compound; space group; case; functional; remark; electron effective mass [m0]; experiment
C₁₆H₁₂N₈Se₂; P1̄; external pressure of 3 GPa; rVV10; doubtful; 3.96; -
Al2SiO5; Pnnm; at 4 GPa; r2SCAN; -; 0.47; -
hexagonal tungsten trioxide; P6/mmm; under biaxial strain of +1% in the (112̄0) plane; HSE06; -; 0.28; unstrained WO3 (P21/c): electron mass 0.9 m_e (298 K, approximate value)
LiBiO2; P21/m; -; WC; -; 0.73; -
Ge₂BiNbO₆; R3; -; mBJ; -; 2.71; -
Cs₂ZrClBr₅; I4mm; -; r2SCAN; doubtful; 1.75; -
C₆H₂B₂F₂Se₄; P1̄; -; r2SCAN+D3(BJ)-ATM; doubtful; 1.17; -
K₃WO₄F; P4̄3m; -; HSE06; -; 0.62; -